1. Ba6Pd2Zn (space group P-31m): DFT-HSE06 density of states within about 0.2 eV of the Fermi level 0.472 states/eV per atom
2. MoRu2Co (space group P-6m2), (11-20) surface, 5.4 Å film: DFT-HSE06 work function 4.18 eV
3. Ba5Sr2Ca5 (space group C2/m), neutral Ca-on-Ba antisite (next to 2 Ba, 8 Ca and 4 Sr), 36-atom cell, from the pure elements: DFT-r2SCAN defect formation energy 0.14 eV
4. orthorhombic NiTiAs (space group Pnma), (100) surface, 12.3 Å thick film: DFT-r2SCAN work function 3.17 eV
5. triclinic BiBaO3 (space group P-1), Bi-site Sb (site 2 of 2), 1/6 substitution: DFT-r2SCAN density of states within about 0.4 eV of the Fermi level 0.017 states/eV per atom
6. orthorhombic LaGe (space group Cmcm), (100) surface, 9.1 Å thick film: HISS density of states within about 0.2 eV of the Fermi level 0.629 states/eV per atom
7. tetragonal Al2RhZr (space group P4/mmm), neutral vacant Al site, 32 atoms/cell: DFT-r2SCAN density of states within about 0.4 eV of the Fermi level 0.576 states/eV per atom
8. tetragonal CuYP (space group I41md), (110) surface, 6.9 Å thick film: DFT-r2SCAN work function 3.36 eV
9. CaLaAgSe3 (space group P21/m), neutral Ag vacancy, 24-atom cell, from the pure elements: DFT-r2SCAN defect formation energy 0.91 eV
10. rhombohedral Zn4CdMgS6 (space group R3), neutral vacant Cd site, vs. pure elements, 48 atoms/cell: DFT-HSE06 (remark: doubtful: it includes the strain energy of another functional's geometry) defect formation energy 4.95 eV
11. LaYPd6 (space group P4/mmm): DFT-r2SCAN lattice constant a 4.157 Å, lattice constant c 8.277 Å
12. cubic AlNiPtMg (space group F-43m): SevenNet-0 (machine-learned potential) volume 14.1 Å³ per atom
13. L21 GaCo2Fe, Ga-site W, 1/8 substitution: DFT-PBEsol substitution energy 1.52 eV
14. hcp Au (space group P63/mmc): DFT (LDA) density of states within about 0.2 eV of the Fermi level 0.297 states/eV per atom, mean Fermi velocity 12.75 10⁵ m/s
15. trigonal NbAlCN (space group P3m1), neutral antisite N on the Al sublattice (next to 4 C), 36 atoms/cell: r²SCAN+SOC density of states within about 0.4 eV of the Fermi level 0.171 states/eV per atom
16. 3R-WS2 (space group R3m), ultrathin sheet, 1 monolayer: HSE06+D3(BJ) calculated smallest direct gap 2.327 eV [observed: bulk WS2 (3R, R3m): smallest direct gap 2.06 eV (77 K, A exciton transition energy, exciton binding not added)]